{"formula": "RbMnTe₂", "sg": "I4̄m2", "xc": "DFT-PBEsol", "heat of formation [eV/atom]": -0.4}
{"formula": "Ta₇Co", "sg": "Pm3̄", "case": "biaxial ε_∥ = -0.75%, (001) plane", "xc": "PET-OMAD-S (machine-learned potential)", "cell volume per atom [Å^3/atom]": 17}
{"formula": "Pb2SSe", "case": "sheet", "xc": "HSE06@PBE", "remark": "doubtful", "IP [eV]": 4.6}
{"formula": "RuCo₆", "sg": "C2/m", "case": "biaxial ε_∥ = +1%, (100) plane", "xc": "DFT-PBEsol", "a [Å]": 7.805, "lattice constant b [Å]": 3.537, "c [Å]": 5.609, "volumetric mass density [g/cc]": 9.862, "mean nearest-neighbour (NN) spacing [Å]": 2.445, "shortest Co–X distance (X in the first shell) [Å]": 2.427}